| formula | symmetry | functional | remark | highest Γ-point phonon frequency [cm^-1] |
|---|---|---|---|---|
| ordered Zr0.5Hf0.5Zn2 | F-43m, cubic | DFT (PBEsol) | without LO-TO splitting | 282 |